{"formula": "aqueous cleavage of the Si-N bond of Si(NH2)-NH at a corner of the cage Si4(NH)6, whose other corners bear H (a cluster model of silicon nitride) by water", "case": "3 additional explicit water molecules, pure water, associative mechanism", "xc": "PBE0-D3(BJ)/SMD//B3LYP-D4", "remark": "this method missed its lab check; the change with temperature is unreliable; ωB97M-V's Si-N barriers are far below those from measured etch rates", "lg(k/s⁻¹) per bond from Eyring theory in pure H2O at 80 °C": 0.6, "lg(k/s⁻¹) per bond from Eyring theory in pure H2O at 160 °C": 1.3}